Computed values

According to LAK ΔSCF on r2SCAN geometries, an O atom (neighbours Ga at 1.83 Å (which has 4 O), Zn at 1.91 Å (4 O), In at 2.13 Å (5 O); 3.3 Å from the defect) at an O vacancy holding one H (charge -1; as H on metal; the missing O was bonded to 1 Ga and 2 Zn; nearest metals Ga at 1.6 Å, Zn at 2.4 Å, Zn at 2.8 Å, Zn at 3.3 Å and Ga at 3.3 Å) in low-density a-InGaZnO₄ (ρ = 5.53 g/cm³) (remark: not checked against measurements; a learned potential made the glass; metals trap two of the electrons, and in HSE06 such forms are almost never as stable as charge +1; without the cell's charged background, about 0.2 eV higher per unit of positive charge) has a ΔE_B(O 1s) with respect to the pristine-film O average of -0.54 eV. According to GGA-PBEsol, the band of the bend of OH bonded to Si (mixed with the Si-O stretch of OH bonded to Si; motion of the slab's own bonds; the higher in wavenumber of 2 such; one mode per cell) at the reacting site before the step O-H* + SiHCl3 → O-SiHCl2* + HCl on amorphous SiO2 with 4.1 OH per nm² (1.5 nm² cell) (remark: such values missed their lab check in r2SCAN+rVV10; one small patch, and a learned potential made the glass; less sure, as it couples to atoms that were held) has a harmonic wavenumber of 852 cm^-1.